DFT results

compound; space group; system; method; volume [Å³/atom]
Cd3Mg3S4Se2; P3m1; -; HSE; 25.3
ZnHg3TeSe3; Cm; -; GGA-PBEsol; 28.4
Y4Fe4BC3; I4mm; -; r²SCAN; 15.1
RuIr7; Fm-3m; -; revTPSS; 14.0
Zr2NbC3; I4/mmm; -; MS0; 12.4
CaSc2ZrO6; R-3; -; GGA-PBEsol; 13.9
RbScTe2; P63/mmc; biaxial ε_∥ = +0.8%, (0001) plane; MS2; 34.5
Al4P3Bi; R3m; -; r²SCAN; 23.0